Computed values

- hexagonal La1 Ru1 Zn1 (P-62m), (10-10) surface, film 6.0 angstroms in thickness: MS-B86bl density of electronic states g(E) within roughly 0.2 eV on either side of the Fermi level 0.503 states/eV per atom
- Rh3Ga (I4/mmm), (100) surface, 5.7 Å film: PBEsol density of electronic states g(E) within roughly 0.2 eV on either side of the Fermi level 1.212 states/eV per atom
- tetragonal Ca1 Ga4 (I4/mmm), (100) surface, film 6.5 angstroms in thickness: BEEF-vdW density of electronic states g(E) within roughly 0.2 eV on either side of the Fermi level 0.579 states/eV per atom
- tetragonal Ag1 Ti2 (I4/mmm), (100) surface, film 5.8 angstroms in thickness: PBEsol density of electronic states g(E) within roughly 0.2 eV on either side of the Fermi level 1.593 states/eV per atom